Within DFT-LDA, orthorhombic Ir3Mn (Cmcm, No. 63) is found to have a net magnetization of 0.0 Bohr magnetons per atom.
Within rMS-RPBEl, La2InO2 (I4/mmm) (remark: doubtful: the average over energy may be far from the value at the Fermi level itself, and can even change the other way) is found to have a DOS near EF (about ±0.2 eV) of 0.916 states/eV per atom.
monoclinic Cu4CaSrO6 (P21/m, No. 11) was studied in r²SCAN, where its Debye temperature from elastic constants equals 308.8 K.
orthorhombic Na4KCl5 (Immm, No. 71) was studied in PBEsol+D3, where its calculated electronic band gap equals 4.7 eV.
Within MACE-MPA-0 (machine-learned potential), Ti5Al11 (P4mm) (+2.4% uniaxial strain along [110]) is found to have a cell volume per atom of 16 Å^3/atom.
Within HSE, U2PdC2 (I4/mmm) (remark: doubtful) is found to have a formation energy per atom of -0.6 eV atom⁻¹.
Within HISS, orthorhombic InCo6Fe5 (Immm, No. 71) (-1.6% biaxial strain in the (001) plane) is found to have a net magnetization of 2.1 Bohr magnetons per atom.
Within r2SCAN+D3(BJ), C4H5N3Se (P-1) (remark: doubtful) is found to have a c-axis length of 6.967 Å.